Computed values

r2SCAN on r2SCAN+rVV10 geometries run on TaN(100) (cubic, clean, distorted), surface Ta atom (bonded to H and 5 N; 0.6 Å below the adsorbate-free surface's top heavy atom; one of 3 alike) beside intact adsorbed trisilylamine, areal coverage of 0.65 per square nanometer (remark: the thin slab distorts; the surface is metastable, as it has a lower form; at best metastable, as a reacted form is lower; a bond of the surface opens) finished: Bader charge of Ta (ground state) = 1.72 e, Bader charge of Ta (with the core hole, counting its charge) = 1.22 e, range of the initial-state Ta 4f7/2 shifts over the like atoms (highest less lowest) = 0.17 eV
r2SCAN on r2SCAN+rVV10 geometries run on pristine Ta(110), surface Ta atom (bonded to H and 10 Ta, and to C and Ga of the adsorbate; 0.1 Å above the adsorbate-free surface's top heavy atom) beside reacted GaEt3 (split into C2H5Ga (on Ta), C2H5 (on Ta), C2H4 (on Ta) and H (on Ta)), areal coverage of 0.81 per square nanometer (remark: other products may be lower) finished: Bader charge of Ta (ground state) = 0.38 e, Bader charge of Ta (with the core hole, counting its charge) = -0.38 e